crystal	system	functional	remark	mixing enthalpy ΔH_mix with respect to CdMnCl₄ and CdMnBr₄ in the same 2D structure [meV/atom]
MnCdBr₂Cl₂	freestanding sheet	PET-OMat-S (machine-learned potential)	-	-1.093
MnCdBr₃Cl	freestanding sheet	DFT-PBE	doubtful: it includes the strain energy of another functional's geometry	1.014